Within hybrid DFT (HSE06), monoclinic Pb3S2Br2 (C2/m) is found to have a lattice parameter along the a axis of 14.02 angstrom, a lattice constant b of 4.237 angstrom, a c of 8.165 angstrom, a density of 5.911 g/cm3, a nearest-neighbor distance averaged over all atoms of 2.858 angstrom and an angle β between the conventional lattice vectors a and c of 101.6 deg.